Calculated properties

PBEsol on rescaled r²SCAN geometries predicts that the Ir_Cu-H_i pair in copper (Cu) [Fm3̄m, no. 225] (supercell size: 108 sites) (remark: not checked against measurements; only an order of magnitude, with no vibrational entropy) has a common logarithm of the equilibrium pair formation constant at 100 °C (pairs over the product of unbound solutes, each normalised per host atom, at infinite dilution) of 2.6 and a common logarithm of the equilibrium pair formation constant at 400 °C (pairs over the product of unbound solutes, each normalised per host atom, at infinite dilution) of 2.0.
r²SCAN predicts that a Ga atom (bonded to 4 O; 3.90 Å from the defect) at interstitial H (charge -1; as H on metal; nearest metals In at 1.8 Å, In at 2.2 Å, Zn at 2.8 Å, In at 3.2 Å and Ga at 3.4 Å) in a-InGaZnO (In:Ga:Zn = 3:2:1) (remark: not checked against measurements; a learned potential made the glass; usually not the lowest form at this charge; without the cell's charged background, about 0.2 eV higher per unit of positive charge; with the core hole its sign may differ) has an initial-state Ga 1s binding energy relative to the average for gallium in the defect-free film of -0.06 eV and a Ga 1s binding energy shift in the initial-state approximation, relative to the same atom without the defect of -0.08 eV.